DFT results

[HSE06 on r²SCAN geometries] amorphous InGaZnO4 of low density (5.53 g/cm³), H atom (neighbours Zn at 1.82 Å (which has 3 O), In at 1.85 Å (4 O); nearest O at 2.33 and 2.58 Å) at an O vacancy holding one H (charge 0; as H on metal; the missing O was bonded to 2 In and 1 Ga; nearest metals In at 1.7 Å, In at 2.1 Å, Ga at 2.9 Å, Zn at 3.0 Å and Ga at 3.1 Å) (remark: a learned potential made the glass; it may ionize in a larger cell; this form is never the stable one in HSE06): s-orbital spin population in the atom's PAW sphere = 0.040 electrons